Calculated properties

The band of the antisymmetric Si-C stretch of C bonded to four Si (mixed with the rock of SiH3 bonded to C; one mode per cell) at the reacting site after the step SiH4(g) → SiH3* + H* (at the two atoms of one dimer (bare Si and bare C)) on adsorbate-free Si(001)-(2x1) (2.4 nm² supercell) was studied in r²SCAN+rVV10 (remark: the structure has an imaginary mode, so may not be a minimum; the product may have lower forms), where its harmonic frequency equals 715 1/cm and its harmonic band position after H → D exchange equals 659 1/cm.